1. copper(111)/1L molybdenum diselenide contact: r2SCAN+rVV10 energy per unit area to separate the interface into unrelaxed slabs 0.913 J m-2, interface distance d 2.49 Å, contact work function 4.96 eV, shift of the vacuum level caused by the 2D overlayer -0.573 eV
2. film of SRO(010) [Pnma] on calcium stannate (010) [Pnma]: r2SCAN+rVV10 smallest cross-interface atomic separation 1.97 Å, interface dipole barrier 1.53 eV